Calculated properties

[r2SCAN] ScSe₂(001) surface (C2/m): surface energy σ = 0.38 J m-2
[r2SCAN+rVV10] LiZnPSe₄(100) surface (I-4): surface energy σ = 0.40 J m-2
[r2SCAN] niobium diphosphide(021) surface (Cmc2₁): surface energy σ = 1.24 J m-2
[r2SCAN+rVV10] beta-sodium vanadium trioxide(101) surface (Pnma) (remark: perhaps lowered by a distortion): surface energy σ = 0.54 J m-2
[r2SCAN+rVV10] RbAgCdTe2 (I-4m2), (116) surface: surface energy σ = 0.41 J m-2
[r2SCAN] Sr2MgCdSn4O12 (R3), (0001) surface (remark: may be polar): surface energy σ = 0.84 J m-2
[r2SCAN+rVV10] trifluoroamine oxide(100) surface (Pnma): surface energy σ = 0.08 J m-2
[r2SCAN+rVV10] CsSr₂As(0001) surface (R-3m), alternate slab termination: surface energy σ = 0.20 J m-2
[r2SCAN] MoPt2-type WPt₂(010) surface: surface energy σ = 2.53 J m-2
[r2SCAN] CdZnP4 (Pc), (111) surface (remark: may be polar): surface energy σ = 0.74 J m-2
[r2SCAN] TiFe3Si2 (P-3m1), (10-12) surface, no spin: surface energy σ = 2.65 J m-2
[r2SCAN] InRhTeO₆(110) surface (P4₂nm): surface energy σ = 1.09 J m-2
[r2SCAN] BeAl2O4 (R-3), (10-10) surface: surface energy σ = 1.51 J m-2
[PBEsol] NiGa2 (Fm-3m), (210) surface, no spin: surface energy σ = 1.53 J m-2
[r2SCAN] BaSr3W4O4N8 (P1), (011) surface (remark: may be polar): surface energy σ = 1.97 J m-2
[r2SCAN] yttrium monoantimonide(20-21) surface (P-6m2): surface energy σ = 0.84 J m-2
[r2SCAN+rVV10] Cs₂GeTe₃(11-1) surface (C2/m): surface energy σ = 0.17 J m-2
[r2SCAN] α-zirconium monosilicide(210) surface: surface energy σ = 1.57 J m-2
[r2SCAN] La3Ti2Ge2Si2N11 (P42bc), (101) surface (remark: may be polar): surface energy σ = 1.70 J m-2
[r2SCAN] ordered Cd₀.₅Zn₀.₅Al₂O₄(110) surface (F-43m): surface energy σ = 1.69 J m-2
[r2SCAN] boric oxide(110) surface (I2₁3): surface energy σ = 0.22 J m-2; vs measured: B2O3 (phase not stated): mean surface energy = 0.096 J/m² (solid)
[r2SCAN] Ag3Mg2In3S8 (R-3m), (01-12) surface: surface energy σ = 0.39 J m-2
[r2SCAN+rVV10] Cs2HgSiTe4 (C2/c), (201) surface (remark: perhaps lowered by a distortion): surface energy σ = 0.24 J m-2
[r2SCAN] LiYBi₂(103) surface (P4/nmm): surface energy σ = 0.62 J m-2
[r2SCAN+rVV10] KSn₂Br₅(103) surface (I4/mcm): surface energy σ = 0.21 J m-2
[PBEsol] tantalum(IV) carbide(10-12) surface (P6₃/mmc): surface energy σ = 3.32 J m-2; vs measured: TaC (phase not stated): mean surface energy = 1.29 J/m² (1373 K)
[r2SCAN] AgCuAl₂S₄(105) surface (I-42m): surface energy σ = 0.58 J m-2
[r2SCAN+rVV10] HgCd₂SeS₂(010) surface (Cmc2₁): surface energy σ = 0.42 J m-2
[r2SCAN] ErScZr₂Ru₄(102) surface (P4/mmm): surface energy σ = 2.34 J m-2
[r2SCAN] ordered GaTa₀.₅Nb₁.₅O₆(101) surface (Cmmm): surface energy σ = 1.19 J m-2
[r2SCAN] β-yttrium sulfofluoride(0001) surface: surface energy σ = 0.80 J m-2
[r2SCAN] La₂AlI₃(001) surface (P2₁/c): surface energy σ = 0.03 J m-2